DFT results

surface-hydroxylated bixbyite-structured In2O3(111) bearing 3.4 bridge-bonded OH per nm², C atom (in C4H10Ga; bonded to 2 H, C and Ga; C-C 1.53 Å, C-Ga 1.98 Å) of the adsorbed product of the step O-H* + GaEt3 → O-GaEt2* + C2H6, adsorption density 0.56 nm⁻² / r2SCAN+rVV10 (remark: the product may have lower forms) / shortest C–H bond length 1.09 Å / maximum C–H bond length 1.10 Å / Δz above the uppermost heavy atom of the adsorbate-free surface 2.4 Å